Simulation summary

r2SCAN meta-GGA predicts that AlCuScSn (space group Pmmm) has a density of states within about 0.2 eV of the Fermi level of 0.300 states/eV per atom, a mean Fermi velocity of 7.809 10⁵ m/s, a shear modulus (Hill average) of 58.87 GPa, a Young's modulus (Hill average) of 145.5 GPa, a Poisson's ratio (Hill average) of 0.236 and a longitudinal speed of sound in a polycrystal of 5.356 km/s.
PET-MAD-S 1.6 (machine-learned potential) gives Ba<sub>2</sub>CdF<sub>6</sub> (space group I4/mmm) a lowest optical phonon at the zone centre (negative if imaginary) of -44.09 cm⁻¹.